At the r2SCAN meta-GGA level, AuZn3 (space group Pm-3m) (lattice fixed to that of AuCu3) shows a density of states within about 0.2 eV of the Fermi level of 0.195 states/eV per atom, a shear modulus (Hill average) of 59.28 GPa, a Young's modulus (Hill average) of 163.1 GPa, an elastic constant C11 of 268.5 GPa, an elastic constant C12 of 193.7 GPa and an elastic constant C44 of 80.76 GPa. At the LAK level, SrRuO3 (space group I4/mcm) shows a density of states within about 0.2 eV of the Fermi level of 0.246 states/eV per atom, a spin polarisation near the Fermi level of -90.67 % and a largest spin moment on one atom of 1.401 μB. Experiment gives SrRuO3 (perovskite, Pnma) an ordered moment of 1.4 μB (for Ru, neutron diffraction). According to MS2, CaCd2 (space group I4/mmm) has a density of states within about 0.2 eV of the Fermi level of 0.401 states/eV per atom and a mean Fermi velocity of 8.332 10⁵ m/s. According to GGA-PBE, ψ-Au3In2 (ε_biax = -1.2% in the (0001) plane) has a density of states within about 0.2 eV of the Fermi level of 0.299 states/eV per atom, an energy relative to the unstrained cell of 2.958 meV/atom and a mean in-plane stress, positive in tension of -1.671 GPa. According to GFN1-xTB (tight binding), PtSe (space group Fm-3m) has a density of states within about 0.2 eV of the Fermi level of 0.597 states/eV per atom, a mean Fermi velocity of 9.399 10⁵ m/s and an energy relative to the P42/m structure of 230.5 meV/atom. According to GGA-PBEsol, Ag (elemental silver) (space group R-3m) (uniaxial strain ε = -3% along [1-100]) has a density of states within about 0.2 eV of the Fermi level of 0.274 states/eV per atom, a mean Fermi velocity of 13.24 10⁵ m/s and a uniaxial stress, positive in tension of -3.185 GPa. According to GGA-PBE, SnGe (space group F-43m) (+1.5% shear strain between [110] and [001]) has a density of states within about 0.2 eV of the Fermi level of 0.056 states/eV per atom, an energy relative to the unstrained cell of 0.632 meV/atom and a shear stress of 0.476 GPa. At the GGA-PBEsol level, Mn5FeSn2 (space group Amm2) (uniaxial strain ε = -2% along [010]) shows a density of states within about 0.2 eV of the Fermi level of 0.810 states/eV per atom, a spin polarisation near the Fermi level of 20.56 %, a largest spin moment on one atom of 1.607 μB, an energy relative to the unstrained cell of 3.636 meV/atom and a uniaxial stress, positive in tension of -4.529 GPa.